- Al<sub>2</sub>NiRu (space group Fm-3m, #225): PBE+rVV10L D(E) averaged from about 0.4 eV below to about 0.4 eV above E<sub>F</sub> 0.363 states/eV per atom